Computed values

Within r2SCAN meta-GGA, Ta on Hf's site next to interstitial H in monoclinic HfO2 [P21/c] (in its lowest form at each charge) (remark: not checked against measurements) is found to have a relaxation volume (charge -1, Fermi level at the valence band top) of 1.9 Å³ and a relaxation volume (charge -1, Fermi level at the conduction band bottom) of 1.0 Å³. Within HSE06 hybrid DFT, Zn on the Al site paired with H at an interstitial site (Zn_Al–Hᵢ) in alpha-aluminum(III) oxide (most stable geometry for each charge state) (remark: not checked against measurements) is found to have a relaxation volume (charge +2, Fermi level at the valence band top) of 11.1 Å³ and a relaxation volume (charge +2, Fermi level at the conduction band bottom) of 27.6 Å³.